Computed values

Calculations on NOF3 (Cc) with BSE on r2SCAN yield a F K-edge linear dichroism of 10.09 Mb and an energy of the first F K-edge peak below the conduction band minimum (BSE) of 7.0 eV. Calculations on trifluoramine (R3c) with BSE on r2SCAN yield a F K-edge linear dichroism of 3.00 Mb and an energy of the first F K-edge peak below the conduction band minimum (BSE) of 8.7 eV. With BSE on r2SCAN, we obtain for NO2F (Fdd2) a F K-edge linear dichroism of 11.40 Mb and an energy of the first F K-edge peak below the conduction band minimum (BSE) of 6.5 eV. Calculations on HF (Cmc21) with BSE on r2SCAN yield a F K-edge linear dichroism of 3.71 Mb and an energy of the first F K-edge peak below the conduction band minimum (BSE) of 3.4 eV. With BSE on r2SCAN, we obtain for Cl2 F1 Ga1 O3 S1 (Cm, monoclinic) a F K-edge linear dichroism of 9.14 Mb and an energy of the first F K-edge peak below the conduction band minimum (BSE) of 4.0 eV.